Computed values

r2SCAN+U gives NiBaF5 (space group P4/mmm, tetragonal) a magnetic moment of 0.00 Bohr magnetons per atom.

r2SCAN+rVV10 gives EuIF (space group R-3m, rhombohedral) (remark: the magnetic order is undecided) a magnetic moment of 2.33 Bohr magnetons per atom.

r²SCAN gives Mn3Li2O5 (space group C2/m, monoclinic) a volume of 9.3 Å³/atom.

r2SCAN+D3 predicts that LiSrBi (space group Pnma) has a volume of 28.3 Å³/atom.